Calculated properties

Within DFT (PBEsol), the (001) facet of sodium nickel selenide (NaNiSe2) (C2/c, No. 15) (slab thickness = 7.3 Å) is found to have an electron work function of 4.7 eV.

A film, in (010) orientation, of tantalum(V) oxide (ca. 13 Å thick, outermost oxygen exchanged for selenium) was studied in DFT (PBEsol), where its electron work function equals 4.4 eV.

The (0001) facet of beta-tin(IV) nitride (slab thickness = 8.6 Å) was studied in DFT-LDA, where its electron work function equals 6.0 eV.

Within DFT (PBEsol), the (11-20) facet of Ru-Ir compound RuIr (P-6m2, No. 187) (slab thickness = 8.1 Å) is found to have an electron work function of 4.9 eV.

Within DFT (PBEsol), the (001) facet of rocksalt indium(III) nitride (Fm-3m, No. 225) (slab thickness = 7.0 Å) (remark: doubtful) is found to have an electron work function of 4.3 eV.

Within DFT (PBEsol), the (110) facet of Co-Ti compound CoTi (Pm-3m, No. 221) (slab thickness = 4.2 Å) (remark: doubtful) is found to have an electron work function of 4.1 eV.

The (001) surface of CoNi4 (C2/m) (10.5 Å film) was studied in r2SCAN meta-GGA, where its electron work function equals 4.6 eV.

Within revTPSS, the (100) facet of marcasite-type ruthenium diantimonide (Pnnm, No. 58) (slab thickness = 6.0 Å) is found to have an electron work function of 4.5 eV.

Within r²SCAN+rVV10, the (100) surface of AgCuAl (Imm2) (4.5 Å film) is found to have an electron work function of 4.4 eV.

Within DFT (PBE), a film, in (0001) orientation, of tungsten disilicide (ca. 9 Å thick, outermost tungsten exchanged for vanadium) is found to have an electron work function of 4.1 eV.

A (110) film of IrCuAl2 (about 8 Å thick, with Pt for the outermost Al) was studied in DFT (PBEsol), where its electron work function equals 5.2 eV.

The (100) surface of CrPAs (C2/m) (7.3 Å film) was studied in DFT (PBE) (remark: doubtful), where its electron work function equals 4.5 eV.